When a slab model of the (10-10) surface of Ga2VZr6 (about 13 Å thick (on the ordered crystal's own axes)) is calculated with PBEsol, the lattice parameter a is 3.620 angstrom, the cell parameter along the b axis is 7.533 angstrom, the mean nearest-neighbour (NN) spacing is 2.763 angstrom and the distance between the outermost atomic planes is 11.21 angstrom. When an In8AuPd6(0001) slab (#148) (11.0 Å film) is calculated with PBEsol (remark: doubtful), the near-Fermi-level density of states (DOS, window half-width ≈ 0.2 eV) is 0.367 states/eV per atom. We ran PBEsol on a Pt-for-W substitution (Pt_{W}) (4-fold site) in W3La2O12 (#15) (1 in 6) and found that its calculated energy gap between occupied and unoccupied states is 0.508 eV. We ran PBEsol+DMFT on GaNiSc2 (#123) and found that its largest long-lived d-shell local moment in the paramagnetic state is 0.093 μ_B, its largest unscreened (instantaneous) d-shell local moment is 1.030 μ_B and its mass enhancement m*/m is 1.133.